* TiTe2 (space group Fd-3m): r2SCAN density of states within about 0.4 eV of the Fermi level 0.446 states/eV per atom